First-principles data

Crystal; Symmetry; System; Theory; Lowest optical phonon frequency at Γ (imaginary shown as negative) [1/cm]
B32 lithium aluminide; -; -; revPBE; 269.2
InAlAsBi; Pmm2; on the lattice of InAlAsSb; PET-OMat-S (machine-learned potential); 38.99